DFT results

## tin(II) oxide, two-dimensional structure
DFT-r2SCAN results
remark: doubtful: it relaxed to a cell whose proportions differ from the given one's by over 8%
hole effective mass m_h* harmonically averaged over directions: 1.055 m0

## Li2AgSn (Fm-3m, No. 225), neutral silver monovacancy, 32-atom supercell
DFT-PBEsol results
density of states within about 0.4 eV of the Fermi energy: 0.313 states/eV per atom

## K4HgP2 (R-3m, No. 166), neutral mercury monovacancy, 28-atom supercell
PBE+D3(BJ) results
computed maximum gap around the Fermi energy: 0.507 eV
computed occupied-unoccupied gap: 0.000 eV

## ScInN2 (Pmn21), C substituting for N (next to 1 In and 3 Sc), 1 in 16
DFT-r2SCAN results
computed maximum gap around the Fermi energy: 0.978 eV
computed occupied-unoccupied gap: 0.978 eV